Calculated properties

Crystal & Case & Method & Remark & Result \\
\hline
alpha-quartz SiO2 & Ge_{Si}, charge -1, spin 1/2, about C1 symmetry, nucleus: O with 2 Si at 1.60 to 1.63 Å, 3.29 Å from the atom with the most spin & PBEsol on HSE06 geometries & a lower, rearranged state exists & isotropic part of the ¹⁷O hyperfine tensor -16.3 MHz; ¹⁷O dipolar hyperfine coupling T (A∥ = a_iso + 2T) -0.98 MHz; electric quadrupole interaction constant eQV_zz/h of O-17 -5.39 MHz; net spin within the atom's Voronoi cell 0.024 electrons \\
monoclinic HfO2 & Fe_{i}, charge -1, spin 1/2, about C1 symmetry, nucleus: O with 4 Hf at 2.18 to 2.26 Å and 1 Fe at 2.20 Å, 2.2 Å from the atom with the most spin & r2SCAN on HSE06 geometries & in a test radical the isotropic part was over 25% off the all-electron value & isotropic part of the ¹⁷O hyperfine tensor -41.3 MHz; ¹⁷O dipolar hyperfine coupling T (A∥ = a_iso + 2T) -6.15 MHz \\